DFT results

Crystal & Space group & Case & Method & Remark & Result \\
\hline
bare, unpassivated (10-10) GaN & - & surface Ga atom (bonded to 3 N, and to W of the adsorbate; level with the adsorbate-free surface's top heavy atom) beside intact adsorbed W(CO)6, θ = 1.01 nm⁻² & HSE06 ΔSCF on r²SCAN+rVV10 geometries & its lab check passed, but had no case like this; its calibration, in a metal, may not carry over; at best metastable, as a reacted form is lower & Ga 2p3/2 core ionization energy (relative to the vacuum level of the surface with no adsorbate, calibrated using one experimental peak) 1122.55 eV \\
atomic F on O-precovered Ru(0001) (3.9 O/nm²) & - & simulation cell of 1.02 nm² in the surface plane & optB88-vdW//rev-vdW-DF2 & the same calculation in rev-vdW-DF2 missed its lab check on clean surfaces & energy of adsorption (negative = exothermic) -4.18 eV; ΔE_ads relative to the clean surface (positive = weaker adsorption) 0.07 eV \\
amorphous Al2O3 with 7.2 OH/nm² & - & band of the bend of OH bonded to two Al (the 4th highest in wavenumber of 4 such; one mode per cell) at the reacting site after the step O-H* + HfCl4 → O-HfCl3* + HCl, lateral cell size 1.1 nm² & r²SCAN+rVV10 & not checked against measurements; one small patch, and a learned potential made the glass; other bonds also changed, which the equation doesn't show; the product may have lower forms & I_IR per cell (E ⊥ surface) 1.8 km/mol \\
rhombohedral AlLaO3 & - & scandium substitutional on aluminum, energetically preferred configuration in each charge state & DD-r²SCAN & rough, as the host's stress is far from linear; not checked against measurements & minimum principal component of the elastic dipole tensor for q = 0 (positive = expansive) 15.1 eV; second-largest principal component of the elastic dipole tensor for charge state 0 (positive if the defect expands the lattice) 17.4 eV; largest principal value of the elastic dipole tensor in charge state 0 (positive for lattice expansion) 17.4 eV \\
Ta2Si & I4/mcm & freestanding 0.29-nm-thick (110)-oriented thin film, slab of 3 atomic layers cleaved to leave Ta 0.75 Å above the underlying Si plane on each face & PBEsol on rescaled r²SCAN geometries & the relaxation wasn't fully converged; functionals differ widely on its moments & electronic density of states at the Fermi energy, N(E_F) 1.22 states/(eV atom) \\
gas-phase reaction TiMe(OMe)3 → Ti(OMe)3 + Me & - & - & PBE0-D3(BJ) & - & entropy of reaction at 298 K and 1 bar 170 J/(mol K) \\
monoclinic HfO2 & P21/c & nitrogen substitutional on oxygen next to a scandium substitutional on hafnium, charge +1, spin 1/2, on the O site with 3 Hf at a mean 2.08 Å, about C1 symmetry, nucleus: Hf with 7 O at 2.07 to 2.26 Å, 3.1 Å from the atom with the most spin & PBEsol on HSE06 geometries & - & integrated spin magnetization in the atom's Voronoi volume 0.008 electrons \\
copper diffusion along the CSL heterointerface of Rh(111) and Al-terminated α-phase Al2O3(0001) & - & near-coincidence 3:1 cell, rotated through 30°, Al2O3 layer under -2.2% and -2.2% in-plane strain & PBEsol & the same calculation in r2SCAN missed its lab check; an idealized interface; the cell's two interfaces act on each other across the thin layer & energy penalty for substitutional occupancy by Cu relative to its most stable state there 0.00 eV; relative stability of the Cu_Rh–V_Rh pair (energy above the most stable Cu state there) 1.02 eV; relative energy of the Cu interstitial or interstitialcy, referenced to the most stable Cu state there 1.97 eV \\